Calculations on monoclinic Mg2SiGeO6 (No. 8) with DFT (PBE) (remark: doubtful) yield a hole mass (harmonic mean over directions) of 2.391 m_e.